We ran AM05 on a Pb dopant on an Al site (6-fold site) in Al4O8Sn (C2/m) (8.33% Pb substitution) and found that its total spin moment per cell is 0.926 Bohr magnetons and its maximum atom-resolved spin moment is 0.252 Bohr magnetons. When Al substituting for Si (site 2 of 2) in GeSi3O8 (C2) (1 in 6) is calculated with GGA-PBEsol, the total spin moment per cell is 1 Bohr magnetons and the maximum atom-resolved spin moment is 0.100 Bohr magnetons. We ran PBE0 on Si substituting for P (site 2 of 3) in Al4P3Sb (P1) (1 in 12) (remark: doubtful) and found that its total spin moment per cell is 0.000 Bohr magnetons and its maximum atom-resolved spin moment is 0.000 Bohr magnetons. We ran RPBE on a Ge dopant on an In site in InP (1-in-27 replacement) (remark: doubtful) and found that its total spin moment per cell is 0.452 Bohr magnetons and its maximum atom-resolved spin moment is 0.054 Bohr magnetons. We ran PBE+D3 on a N dopant on an O site (next to 3 Mg and 1 Zn) in ordered Mg0.5Zn0.5O (P3m1) (8.33% N doping, +0.8% biaxial strain in the (0001) plane) and found that its total spin moment per cell is 1 Bohr magnetons and its maximum atom-resolved spin moment is 0.694 Bohr magnetons. When neutral Mo on the Se site (site 3 of 3) in ordered MoS0.25Se0.75Te (P3m1) (48 atoms per supercell) is calculated with r2SCAN+rVV10, the total spin moment per cell is 2 Bohr magnetons. When Sb substituting for Se in In2SeS (P-6m2) (25% Sb) is calculated with PBE+D3(BJ) (remark: doubtful), the total spin moment per cell is 0.306 Bohr magnetons and the maximum atom-resolved spin moment is 0.103 Bohr magnetons. When neutral Al on the As site (next to 1 Ga and 3 In) in ordered In0.5Ga0.25Al0.25As (R3m) (32 atoms per supercell) is calculated with optB88-vdW (remark: doubtful), the total spin moment per cell is 0.154 Bohr magnetons and the maximum atom-resolved spin moment is 0.030 Bohr magnetons. When a neutral Sn vacancy in ordered Sn0.125Si0.875 (R3m) (32 atoms per supercell) is calculated with GGA-PBE (remark: doubtful: the moment doesn't fit the electron count, so bands are partly filled on this k-mesh), the total spin moment per cell is 0.964 Bohr magnetons and the maximum atom-resolved spin moment is 0.078 Bohr magnetons. When a neutral Na vacancy in alpha-MoNa2O4 (28 atoms per supercell) is calculated with r²SCAN, the total spin moment per cell is 1 Bohr magnetons and the maximum atom-resolved spin moment is 0.109 Bohr magnetons. We ran DFT-LDA on a neutral native F interstitial in alpha-AlF3 (R-3c) (32 atoms per supercell) and found that its total spin moment per cell is 1 Bohr magnetons and its maximum atom-resolved spin moment is 0.562 Bohr magnetons. We ran GGA-PBEsol on a Se dopant on an As site in As2GeK2 (Ibam) (12.5% Se substitution) (remark: doubtful: the moment doesn't fit the electron count, so bands are partly filled on this k-mesh) and found that its total spin moment per cell is 0.840 Bohr magnetons and its maximum atom-resolved spin moment is 0.064 Bohr magnetons. We ran r2SCAN+rVV10 on a Cd dopant on an In site in GaInMgO4 (R3m) (1-in-4 replacement) and found that its total spin moment per cell is 1 Bohr magnetons and its maximum atom-resolved spin moment is 0.171 Bohr magnetons. When a neutral Al vacancy in GaAlN2 (P3m1) (36-atom cell) is calculated with GGA-PBE (remark: doubtful), the total spin moment per cell is 3 Bohr magnetons. When a neutral Ga vacancy in Cu2GaAlO4 (P-3m1) (32-atom cell) is calculated with r2SCAN+D3(BJ)-ATM, the total spin moment per cell is 3 Bohr magnetons and the maximum atom-resolved spin moment is 0.231 Bohr magnetons. We ran r²SCAN on a neutral Ti-on-Sr antisite (20-fold site) in NaSr2LaTi4O12 (P-42m) (40-atom cell) (remark: doubtful: the moment doesn't fit the electron count, so bands are partly filled on this k-mesh) and found that its total spin moment per cell is 1.822 Bohr magnetons and its maximum atom-resolved spin moment is 0.661 Bohr magnetons. When a Mn dopant on a Fe site in Heusler Co2FeSi (1-in-8 replacement) is calculated with GGA-PBEsol, the total spin moment per cell is 42.68 Bohr magnetons and the maximum atom-resolved spin moment is 3.054 Bohr magnetons. When a neutral In vacancy (site 3 of 4) in AlGaIn4N6 (P3m1) (36 atoms per supercell) is calculated with r²SCAN, the total spin moment per cell is 3 Bohr magnetons and the maximum atom-resolved spin moment is 0.519 Bohr magnetons. We ran GGA-PBE on a C dopant on a N site in ordered MgSn0.5Si0.5N2 (I-4) (1-in-20 replacement) and found that its total spin moment per cell is 1 Bohr magnetons and its maximum atom-resolved spin moment is 0.362 Bohr magnetons. We ran PBE+D3 on a neutral As vacancy (site 1 of 5) in Al6As5P (P3m1) (36 atoms per supercell) and found that its total spin moment per cell is 1 Bohr magnetons and its maximum atom-resolved spin moment is 0.227 Bohr magnetons. We ran SCAN on a Ga dopant on a Si site in GeO6Si2 (C2) (25% Ga substitution) and found that its total spin moment per cell is 1 Bohr magnetons and its maximum atom-resolved spin moment is 0.222 Bohr magnetons. When an In dopant on a Ti site in pyrophanite (MnO3Ti) (R-3) (1-in-8 replacement) is calculated with r²SCAN, the total spin moment per cell is 1 Bohr magnetons and the maximum atom-resolved spin moment is 4.436 Bohr magnetons. We ran SCAN on a Bi dopant on a Se site (site 3 of 3) in a sheet of ordered Sb2Se1.5Te1.5 (1-in-6 replacement) (remark: doubtful) and found that its total spin moment per cell is 1 Bohr magnetons and its maximum atom-resolved spin moment is 0.120 Bohr magnetons. We ran r²SCAN on a neutral Mg vacancy in AlInMgO4 (Imma) (28 atoms per supercell) and found that its total spin moment per cell is 2 Bohr magnetons and its maximum atom-resolved spin moment is 0.441 Bohr magnetons. When a Li dopant on a Zn site (site 3 of 3) in ordered Mg0.4Zn0.6O (Cm) (1-in-9 replacement) is calculated with GGA-PBEsol (remark: doubtful: it relaxed to a cell whose proportions differ from the given one's by over 8%), the total spin moment per cell is 0.264 Bohr magnetons and the maximum atom-resolved spin moment is 0.029 Bohr magnetons. We ran GGA-PBEsol on Ga substituting for Mg in Mg3ZnO4 (Pm-3m) (1 in 12) (remark: doubtful) and found that its total spin moment per cell is 0.316 Bohr magnetons and its maximum atom-resolved spin moment is 0.029 Bohr magnetons. We ran GGA-PBE on a neutral native As interstitial in cubic AsB (32 atoms per supercell) (remark: doubtful: the moment doesn't fit the electron count, so bands are partly filled on this k-mesh) and found that its total spin moment per cell is 0.778 Bohr magnetons and its maximum atom-resolved spin moment is 0.234 Bohr magnetons. When a neutral Sb interstitial in PbSb2O6-type SrSb2O6 (P-31m) (27-atom cell) is calculated with GGA-PBEsol (remark: doubtful), the total spin moment per cell is 0.001 Bohr magnetons and the maximum atom-resolved spin moment is 0.000 Bohr magnetons. We ran GGA-PBE on an In dopant on a Cd site in ordered Mg0.5Cd0.5Te (P-4m2) (12.5% In substitution) (remark: doubtful: the moment doesn't fit the electron count, so bands are partly filled on this k-mesh) and found that its total spin moment per cell is 0.894 Bohr magnetons and its maximum atom-resolved spin moment is 0.142 Bohr magnetons. When a neutral Li vacancy in LiNO3 (R-3c) (30 atoms per supercell) is calculated with r2SCAN+D4, the total spin moment per cell is 1 Bohr magnetons and the maximum atom-resolved spin moment is 0.043 Bohr magnetons. When a N dopant on an O site (next to 3 Mg and 1 Zn) in MgO3Zn2 (P3m1) (16.7% N substitution) is calculated with RPBE, the total spin moment per cell is 0.958 Bohr magnetons and the maximum atom-resolved spin moment is 0.325 Bohr magnetons. When a Bi dopant on a Se site (site 2 of 2) in ordered CdSe0.8Te0.2 (I-4m2) (25% Bi substitution) is calculated with r²SCAN (remark: doubtful), the total spin moment per cell is 0.333 Bohr magnetons and the maximum atom-resolved spin moment is 0.203 Bohr magnetons.